First-principles data

PET-OMAD-S (machine-learned potential) run on Cu2HgSiS4 (No. 121) finished: stiffness matrix element C44 = 36.55 GPa, max. Γ phonon freq. (computed cell) = 502.5 cm-1, ν_VRH = 0.347, longitudinal acoustic velocity (polycrystalline average) = 4.689 km/s, isotropic aggregate V_S = 2.271 km/s, θ_D from elastic constants = 286.1 K
GGA-PBEsol run on Ga3AlB4N8 (No. 156), Si_B center (site 2 of 4), with 25% silicon (remark: doubtful) finished: calculated largest E_g near the Fermi energy = 1.930 eV
GGA-PBEsol run on AgInTiS3 (No. 63) finished: Hill-averaged shear modulus G_H = 25.83 GPa, E_VRH = 67.95 GPa, ν_VRH = 0.315, longitudinal acoustic velocity (polycrystalline average) = 4.433 km/s, isotropic aggregate V_S = 2.302 km/s, θ_D from elastic constants = 278.8 K
HSE run on Ba2SrSeO6 (Fm-3m), (110) surface, 8.8 Å film finished: ionization potential = 5.67 eV
PET-OMat-S (machine-learned potential) run on Hg3SSe2 (No. 9) finished: formation energy per atom = -0.17 eV atom⁻¹
r²SCAN run on Sn6Te4Se (No. 5) (remark: doubtful: the cell and its end members may not have kept one structure) finished: enthalpy of mixing ΔH_mix from the C2/m end members Sn6Se5 and Sn6Te5 = -1.020 meV atom⁻¹
r²SCAN+D3(BJ) run on ScHfTe4 (No. 10), 2D sheet, 3-layer finished: electron work function = 5.68 eV
r²SCAN run on Sc2In3AlN6 (No. 157), O_N center (next to 3 In and 1 Sc), with 16.7% oxygen finished: 589 nm reflectivity = 12.97 %, n at 589 nm = 2.071, n at 193 nm = 2.118, 193 nm extinction coefficient = 1.654